Simulation summary

Calculations on CdZnHf4N3 (space group P3m1) with r2SCAN meta-GGA yield a shear modulus of 82 GPa and a Young's modulus of 211 GPa.
With r2SCAN+rVV10, we obtain for ordered Cs0.5Rb0.5InTe2 (space group P4/nbm) a shear modulus of 12 GPa and a Young's modulus of 30 GPa.